Ca3Au4 [R-3] (r2SCAN structure) was studied in PBEsol, where its product ρλ of resistivity and mean free path (constant mean free path, along a) equals 23.8 ×10⁻¹⁶ Ω m², its product ρλ of resistivity and mean free path (constant mean free path, along c) equals 19.9 ×10⁻¹⁶ Ω m² and its product ρλ of resistivity and mean free path (constant mean free path, from the conductivity's mean over directions) equals 22.3 ×10⁻¹⁶ Ω m².
(110)-twinned MnP-type NiSi with Si replaced by P at the twin boundary (solute coverage of 1.47 nm⁻²) was studied in PBEsol + Landauer transport (remark: the same calculation in r2SCAN missed its lab check on pure metals' clean boundaries; may not be converged), where its specific resistance added to the clean boundary's equals -0.010 fΩ m², its specific resistance equals 1.14 fΩ m², its mean electron reflection probability equals 41.3 % and its Landauer conductance per area equals 0.3624 ×10¹⁵ S/m².
An F atom (in F5W; bonded to W; one of 5 alike) of reacted WF6 (split into CH3F5W (with CH3 from the slab, with no bond to the surface) and F (on Si)) on α-cristobalite SiO2(101) with 4.9 Si-CH3 per nm² (coverage 0.61 per nm²) was studied in r²SCAN ΔSCF on r²SCAN+rVV10 geometries (remark: its lab check passed, but had no case like this; other products may be lower), where its core-level F 1s binding energy (from the vacuum level of the adsorbate-free surface, calibrated to one measured line) equals 691.30 eV.
Within r²SCAN+rVV10, CF2 on the GaN(0001) surface with 3/4 ML OH and 1/4 ML H2O on the top Ga atoms (molecular adsorption, coverage 0.95 nm⁻²) (remark: the slab has an unscreened polarization field; the surface is metastable, as it has a lower form; at best metastable, as a reacted form is lower in r2SCAN+rVV10) is found to have a deformation energy of the surface of 0.87 eV, a deformation energy of the adsorbate of 0.33 eV, an interaction energy of the deformed adsorbate and surface of -1.92 eV, a nonlocal dispersion term of the adsorption energy of -0.20 eV, a zero-point energy change on adsorption of 0.07 eV and a highest harmonic wavenumber of the adsorbate of 1056 cm-1.
the aqueous equilibrium [Mn(H2O)6]²⁺ + SO4²⁻ ⇌ [Mn(SO4)(H2O)5] + H2O (ligand, in any protonation state: sulfate) was studied in PBE0-D3(BJ)/SMD//B3LYP-D4 with no outer waters (remark: the same calculation in ωB97M-V/SMD missed its lab check; the method's mean absolute error on like measurements is 8.8 log units), where its log10 of the binding constant at 25 °C equals 10.7.
gaseous Ni(CO)3(PF3) (name: tricarbonyl(trifluorophosphine)nickel) was studied in binary-encounter-Bethe (BEB) theory on Hartree-Fock orbitals with an ωB97M-V threshold (remark: not checked against measurements; its ionization threshold is unsure; Hartree-Fock's electronic state may differ from DFT's), where its electron-impact ionization rate coefficient (Maxwellian electrons, kT = 2 eV) equals 2.2e-16 m³/s, its electron-impact ionization rate coefficient (Maxwellian electrons, kT = 3 eV) equals 1.5e-15 m³/s, its electron-impact ionization rate coefficient (Maxwellian electrons, kT = 5 eV) equals 1.1e-14 m³/s and its electron-impact ionization rate coefficient (Maxwellian electrons, kT = 10 eV) equals 6.7e-14 m³/s.
Within RPBE//rev-vdW-DF2, Al(CH3)Br adsorbed on Al-terminated γ-TiAl(110) (remark: the same calculation in rev-vdW-DF2 missed its lab check) is found to have a formation energy (against Al(s), HBr(g), CH4(g) and H2(g)) of -1.23 eV.
Within r²SCAN+rVV10 with HSE06 band edges, B on Ge's site in alpha-GeTe [R3m] (remark: spin-orbit coupling matters here, and is left out; a charge may not be stable; this method missed its lab check) is found to have a transition level above valence band (0/-1) of 0.66 eV and a transition level below conduction band (0/-1) of 0.06 eV.
Within PBE0-D3(BJ)//ωB97X-D3(BJ), the gas-phase dissociation HCOOH → HOCH + O (parent molecule: formic acid) (remark: not checked against measurements) is found to have a bond dissociation energy at 0 K of 7.65 eV.
Within r²SCAN-D4//ωB97X-D3(BJ), the gas-phase ion-pair formation e⁻ + C2F3I → CF2CI⁺ + F⁻ + e⁻ (parent molecule: trifluoroiodoethylene) (remark: not checked against measurements) is found to have a thermochemical threshold energy at 0 K of 10.37 eV.
The C interstitial next to the O interstitial in diamond cubic silicon [Fd-3m, No. 227] (spin magnetic moments of 1 and 0 μB in charge states +1 and 0, respectively) was studied in DD-r²SCAN, where its transition level above valence band (+1/0) equals 0.38 eV and its transition level below conduction band (+1/0) equals 0.77 eV.
the gas-phase fragmentation of GaClBr⁺ to Br⁺ and neutral GaCl was studied in ωB97M-V//ωB97X-D3(BJ) (remark: not checked against measurements), where its dissociation energy at 0 K equals 5.10 eV.
The reaction O-H* + O-AlEt2* → (O)2AlEt* + C2H6 (later ligand exchange; following O-H* + AlEt3 → O-AlEt2* + C2H6; the grafted Al is bonded to one O and one OH of the surface) on OH-terminated amorphous InGaZnO4 (6.9 OH/nm²) (1.16 nm² surface cell) was studied in HSE06-D3(BJ)//r²SCAN+rVV10 (remark: r2SCAN+rVV10 missed its lab check on barriers; one patch of a glass that a learned potential made; other bonds change too; the products lie above the transition state; the saddle covers only part of the step), where its activation barrier (from the start of the path) equals 1.02 eV and its overall barrier (largest rise from any state to a later one, desorption included) equals 1.23 eV.
Within PBEsol, antipolar orthorhombic (Pbca) HfO2 with Zr on 50% of the cation sites, with the dopants filling adjacent cation planes in turn, normal to the polar phase's c axis (stress-free, Hf16Zr16O64 cell) is found to have a shortest edge of the pseudocubic cell of 5.006 Å, a middle edge of the pseudocubic cell of 5.059 Å and a longest edge of the pseudocubic cell of 5.233 Å.
Within r²SCAN ΔSCF on r²SCAN+rVV10 geometries, a surface Mo atom (bonded to H and 10 Mo; level with the adsorbate-free surface's top heavy atom; one of 2 alike) beside reacted B2H6 (split into B2H5 (on Mo) and H (on Mo)) on clean Mo(110) (adsorption density 0.89 nm⁻²) (remark: its lab check passed, but had no case like this; other products may be lower) is found to have a core-level Mo 3d5/2 binding energy (from the Fermi level, calibrated to one measured line) of 227.73 eV, a core-level Mo 3d5/2 binding-energy shift (relative to the substrate's own line) of -0.16 eV, an initial-state part of the Mo 3d5/2 shift (relative to the substrate's own line) of -0.08 eV and a final-state (screening) part of the Mo 3d5/2 shift (relative to the substrate's own line) of -0.08 eV.
A Re substitutional on Si in β-silicon nitride (spin magnetic moments of 1 and 2 μB in charge states +2 and +1, respectively) was studied in HISS (remark: such barriers missed their lab check, and real ones can be far lower), where its classical capture barrier from the configuration-coordinate curves (hole capture at charge +1) equals 0.01 eV and its Marcus capture barrier (hole capture at charge +1) equals 0.01 eV.
Within rev-vdW-DF2, an ordered monolayer of the phosphonic acid C4H11O3P (R-PO(OH)2 → RPO3H* + H*, R = butyl, H* on a surface anion) on bare anatase TiO2(101) (3.45 molecules per nm², 2 per cell) is found to have a number of gauche bonds in the tails of 0 per cell, a mean number of bonds to the surface of 1.5 per molecule and a mean bond length from the molecule's O to the surface's Ti of 2.01 Å.
a free-standing (100) slab of polar orthorhombic (Pca21) Hf0.5Zr0.5O2 with 6 cation layers (polar axis c, Hf and Zr in alternate planes, 1×2 cell, bare, doped with 1 Ge for Hf per 51 Å² cell, dopants in the second cation layer at the face with the lower vacuum level before doping) was studied in r²SCAN+rVV10 (remark: not checked against measurements), where its mean effective coordination number of Ge equals 4.0, its mean bond length of Ge equals 1.785 Å, its mean Bader charge of Ge equals 2.46 e and its mean change in the bond vectors far from the dopants equals 0.05 Å.
Within r²SCAN+rVV10, the reaction Si-N + NH3 → Si-NH2 + H-N of one molecule with one Si-N bond in Si52N56H16 supercell representing Si-rich amorphous SiN:H with 13 at% H (at one 1.75 Å bond picked for a low transition state, with the attacked Si bonded to 3 N and 1 Si, and the leaving N to 1 H and 2 Si at angles of 109° and 123° to the bond, at the transition state) (remark: the glass is a bond-switching model; the attacked bond doesn't fully break) is found to have a Bader charge of the attacked Si of 2.62 e, a Bader charge of the leaving N of -1.82 e, a Bader charge of the molecule's N of -1.48 e and a Bader charge of the transferred H of 0.52 e.
HfO2 (polar orthorhombic Pca2₁) doped with Sc on 12.5% of the cation sublattice and charge-balanced by vacancies on 3.12% of O sites ((111)-oriented film at 0% biaxial strain, single Hf28Sc4O62 special quasirandom structure) was studied in LDA (remark: not checked against measurements), where its mean static permittivity (at fixed strain) equals 21.7, its static permittivity normal to the film (at fixed strain) equals 21.2, its mean optical permittivity equals 5.09, its static permittivity along the long axis a (at fixed strain) equals 19.3, its static permittivity along b (at fixed strain) equals 22.1 and its static permittivity along the polar axis c (at fixed strain) equals 23.6.
Within B2GP-PLYP-D3(BJ)//ωB97X-D3(BJ), the gas-phase dissociation Si(vinyl)Cl → Si(vinyl) + Cl (remark: not checked against measurements) is found to have a bond dissociation energy at 0 K of 4.51 eV.
The reaction Si-F + H2O → Si-OH + HF of one molecule with one Si-F bond in fluorosilicate glass (SiOF) with 7% F (modelled as Si36F8O68) (at one 1.58 Å bond picked for a low product, with the attacked Si bonded to 1 F and 3 O, and the leaving F to 1 Si) was studied in r²SCAN+rVV10 (remark: this method missed its lab check on reaction energies; the glass is a bond-switching model), where its free energy of reaction (each gas at 1 bar, with the by-product removed to the gas, 25 °C) equals 0.26 eV, its free energy of reaction (each gas at 1 bar, with the by-product removed to the gas, 400 °C) equals 0.27 eV and its free energy of reaction (each gas at 1 bar, with the by-product removed to the gas, 900 °C) equals 0.27 eV.
the reaction Cu(P(CH3)3)(Cp)* → Cu(Cp)* + P(CH3)3* on Al-terminated θ-CuAl2(001) was studied in RPBE//rev-vdW-DF2, where its activation barrier from the adsorbed reactant equals 0.41 eV and its energy of the transition state relative to the gas-phase reactant equals -0.05 eV.
An Y substitutional on Si in β-silicon carbide (defects of charge -1 at 1 × 10²⁰ cm⁻³, no scattering by free electrons or holes) was studied in PBEsol (partly with r²SCAN force constants) + T-matrix and Boltzmann transport (remark: the same calculation in r2SCAN missed its lab check on dopants that give free carriers; the defect's scattering is probably a little low; may not be converged in the phonon mesh; from a small supercell, whose images affect the defect strongly), where its reduction of the lattice thermal conductivity at 300 K equals 62 % and its added thermal resistivity at 300 K equals 3.3 m K/kW.
Ge:ZrO2 (monoclinic P21/c, 12.5% cation substitution, dopants clustered on adjacent sites) (variable-cell relaxation to zero stress, Zr28Ge4O64 supercell) was studied in PBEsol (remark: not checked against measurements; the monoclinic phase is strongly distorted), where its shortest edge of the pseudocubic cell equals 5.084 Å, its middle edge of the pseudocubic cell equals 5.102 Å and its longest edge of the pseudocubic cell equals 5.346 Å.
HfO2 (polar orthorhombic Pca2₁) doped with Y on 6.25% of the cation sublattice and charge-balanced by vacancies on 1.56% of O sites ((111)-oriented film at +1% biaxial strain, single Hf30Y2O63 special quasirandom structure) was studied in r²SCAN+rVV10 (remark: not checked against measurements), where its mean static permittivity (at fixed strain) equals 22.1, its static permittivity normal to the film (at fixed strain) equals 21.2, its mean optical permittivity equals 4.66, its static permittivity along the long axis a (at fixed strain) equals 19.3, its static permittivity along b (at fixed strain) equals 23.5 and its static permittivity along the polar axis c (at fixed strain) equals 23.6.
An O atom (of a hydroxyl; neighbours Ga at 1.93 Å (which has 4 O), Zn at 2.12 Å (4 O), Zn at 2.37 Å (3 O); H at 0.979 Å; 0.98 Å from the defect) at interstitial H (charge -1; as a hydroxyl; nearest metals Zn at 2.3 Å, Zn at 2.4 Å, Ga at 2.5 Å, Zn at 2.5 Å and Zn at 2.6 Å) in amorphous Ga-Zn oxide (Ga:Zn = 1:5) was studied in r2SCAN (remark: not checked against measurements; a learned potential made the glass; it may ionize in a larger cell; metals trap two of the electrons, and in HSE06 such forms are almost never as stable as charge +1; includes a lasting rearrangement of the glass; without the cell's charged background, about 0.2 eV higher per unit of positive charge; with the core hole its sign may differ), where its initial-state O 1s binding-energy shift (relative to its element's mean in the defect-free film) equals 0.87 eV and its initial-state O 1s binding-energy shift (relative to the same atom without the defect) equals 1.07 eV.
Within r2SCAN, germanium [Fd-3m, No. 227] (constant hydrostatic P = 4 GPa, tension ∥ [111], other σ_ij relaxed, σ and ε referenced to the state under P alone) is found to have a strain enthalpy (at 15% tensile strain) of 207.8 meV/atom, a strain enthalpy (at 17.5% tensile strain) of 266.3 meV/atom, a strain enthalpy (at 20% tensile strain) of 326.0 meV/atom, a strain enthalpy (at 22.5% tensile strain) of 385.4 meV/atom and a strain enthalpy (at 25% tensile strain) of 442.9 meV/atom.
gaseous WCl5(OH2) (name: aquapentachlorotungsten) was studied in ωB97M-V without VV10//ωB97X-D3(BJ) (remark: not checked against measurements), where its mean static electronic polarizability equals 19.3 Å³.
Within r²SCAN (VASP), substitutional C on the Ga sublattice at an anti-phase boundary on (110) in gallium antimonide [F-43m, No. 216] (q = +1, with respect to the same defect in the bulk) (remark: not checked against measurements; the reference site may not be converged) is found to have a site energy (1.0 Å from the fault's middle, beside 1 Ga and 3 Sb) of -0.575 eV, a site energy (3.3 Å from the fault's middle, beside 4 Sb) of -0.026 eV and a site energy (5.4 Å from the fault's middle, beside 4 Sb) of -0.033 eV.
zinc blende Al0.67Sc0.33N doped with 12.5% Gd on the cation sites (zero stress, one Al26Sc16Gd6N48 special quasirandom structure (SQS)) was studied in HSE06 on r²SCAN+rVV10 geometries (remark: this method missed its lab check; 4f levels left out), where its calculated band gap (counting any defect levels) equals 3.5 eV.
The reaction Si-N + H2 → Si-H + H-N of one molecule with one Si-N bond in hydrogenated amorphous silicon nitride (SiN:H) with 20% H (modelled as Si44N62H26) (at one 1.71 Å bond picked as typical, with the attacked Si bonded to 4 N, and the leaving N to 3 Si at angles of 111° and 131° to the bond) was studied in r²SCAN+rVV10 (remark: the glass is a bond-switching model; the attacked bond doesn't fully break), where its calculated gap of the cell at Γ (in the product) equals 4.06 eV.